Simulation summary

Ga_Hf near the a-HfO2/a-In3GaZn2O8 interface, layer: amorphous HfO2, distance from interface 1: 1.9 Å, bonded atoms: 8 O; r2SCAN (remark: one site in one model; shallow levels aren't counted; includes a wider rearrangement of the stack); stable charge state at the VBM of amorphous In3GaZn2O8 1 e; stable charge state at the CBM of amorphous In3GaZn2O8 -1 e